First-principles data

When a C atom (in C5H8O2; bonded to 3 H and C; one of 2 alike) of reacted acetylacetone (enol) (turned into C6H11O2 (with CH3 from the slab, on Si)) on CH₃-capped (101) facet of SiO₂ in the α-cristobalite phase with 4.9 Si–CH₃ bonds per nm² (coverage 0.61 × 10¹⁴ cm⁻²) is calculated with r2SCAN ΔSCF on r2SCAN+rVV10 geometries (remark: not checked against measurements; other products may be lower), the C 1s BE shift from Hacac vapor (reference atom: C bonded to 3 H and C, heavy-neighbor distance 1.49 Å) is -1.73 eV, the initial-state part of the C 1s shift (relative to C bonded to 3 H and C in gaseous Hacac, 1.49 Å from its heavy neighbour) is -0.76 eV and the final-state (screening) part of the C 1s shift (relative to C bonded to 3 H and C in gaseous Hacac, 1.49 Å from its heavy neighbour) is -0.97 eV.

We ran PBEsol ΔSCF on r2SCAN+rVV10 geometries on a C atom (bonded to 2 H, C and Ru) of intact adsorbed RuCpEt(CO)2 on Ru(0001) slab with an ordered (2×2) overlayer of O adatoms in threefold hcp positions (¼ monolayer) (coverage 0.99 × 10¹⁴ cm⁻²) (remark: not checked against measurements; at best metastable, as a reacted form is lower) and found that its core-level C 1s binding-energy shift (relative to C bonded to 2 H, C and Ru in gaseous RuCpEt(CO)2, after adding the adsorbate-free surface's work function) is -0.67 eV.

We ran HSE06 ΔSCF on r2SCAN+rVV10 geometries on a C atom (bonded to 3 H and Al; one of 2 alike) of intact adsorbed AlHMe2 on Si(100)-(2×1), with one OH and one H on each dimer, and every OH on the same side of the row (coverage 0.85 per nm²) (remark: not checked against measurements) and found that its core-level C 1s binding-energy shift (relative to C bonded to 3 H and Al in gaseous AlHMe2) is -2.33 eV.

When a C atom (bonded to 3 H and C; one of 8 alike) of intact adsorbed Hf(OiPr)4 on α-Al₂O₃ (0001) (hydroxylated, bridging OH: 15.3 nm⁻²) (coverage 0.73 × 10¹⁴ cm⁻²) is calculated with r2SCAN ΔSCF on r2SCAN+rVV10 geometries (remark: not checked against measurements), the core-level C 1s binding-energy shift (relative to C bonded to 3 H and C in gaseous Hf(OiPr)4) is -0.84 eV, the initial-state part of the C 1s shift (relative to C bonded to 3 H and C in gaseous Hf(OiPr)4) is -0.02 eV and the final-state (screening) part of the C 1s shift (relative to C bonded to 3 H and C in gaseous Hf(OiPr)4) is -0.82 eV.

When a C atom (bonded to 2 H, O and C) of intact adsorbed EtOH on amorphous HfO₂ bearing 6.7 OH groups per square nanometer (coverage 0.84 × 10¹⁴ cm⁻²) is calculated with PBEsol ΔSCF on r2SCAN+rVV10 geometries (remark: not checked against measurements; one small patch, and a learned potential made the glass), the core-level C 1s binding-energy shift (relative to C bonded to 2 H, O and C in gaseous EtOH) is -1.06 eV.